{"formula": "isolated Ta atom adsorbed on the bare (10-10) facet of wurtzite ZnO", "case": "reacted surface configurations included", "xc": "PBEsol", "remark": "the same calculation in r2SCAN+rVV10 missed its lab check; may include a change of the surface itself; it reacts with the surface, and a lower structure may well be missing", "adatom binding energy E_b, free-atom reference (positive = bound) [eV]": 9.45}
{"formula": "amorphous In-Ga-Zn-O (In:Ga:Zn = 2:1:3)", "case": "Ga atom (bonded to 5 O; 3.63 Å from the defect) at an O vacancy holding one H (charge +1; as H on metal; the missing O was bonded to 1 In and 2 Zn; nearest metals Zn at 1.8 Å, In at 2.0 Å, Zn at 2.6 Å, Zn at 3.4 Å and Zn at 3.4 Å)", "xc": "r2SCAN", "remark": "such values missed their lab check; a learned potential made the glass", "⁷¹Ga quadrupolar coupling constant C_Q [MHz]": 15.7, "EFG asymmetry parameter η": 0.19}